DFT results

Hf3NbRh2 [P4/mmm, tetragonal] / r²SCAN / density of states within about 0.2 eV of the Fermi level: 0.682 states/eV per atom / Drude plasma energy (mean over directions): 4.719 eV / Drude plasma energy (in the basal plane): 5.520 eV / Drude plasma energy (along c): 2.418 eV / resistivity times mean free path, ρλ (mean over directions): 11.25 10⁻¹⁶ Ω m² / resistivity times mean free path, ρλ (in the basal plane): 8.222 10⁻¹⁶ Ω m²
ZrPtZn [Cmcm] / HSE03 / lowest optical phonon at the zone centre (negative if imaginary): 69.17 cm⁻¹
N2YZr [P4/mmm, tetragonal] / GGA-PBEsol / energy of formation: -1.87 eV/atom
Bi2O2Se [I4/mmm], +0.5% uniaxial strain along [100] / GGA-PBEsol / calculated band gap: 0.39 eV
Br6CsLiTe [P312, trigonal] / r²SCAN / density: 3.491 g/cm³ / mean distance to the nearest neighbour: 2.830 Å / lattice constant a: 7.041 Å / lattice constant c: 8.274 Å / mean distance from Br to its 2 nearest neighbours: 2.736 Å
anticotunnite Li2S / r²SCAN (remark: doubtful: two programs disagree under PBEsol) / lattice constant c: 7.223 Å / mean distance to the nearest neighbour: 2.423 Å
CaO2 [C2/c, monoclinic] / HSE / calculated smallest direct gap: 5.317 eV
Ge3Pb2Si [Cm, monoclinic] / GGA-PBEsol (remark: without LO-TO splitting) / top optical phonon: 359 cm-1